| crystal | symmetry | theory | electronic DOS in a window of about ±0.2 eV centered on the Fermi energy [states/eV per atom] | mean magnitude of the group velocity on the Fermi surface [10⁵ m/s] |
|---|---|---|---|---|
| Hg2CuSn | Fm-3m, No. 225 | PBEsol | 0.457 | 11.66 |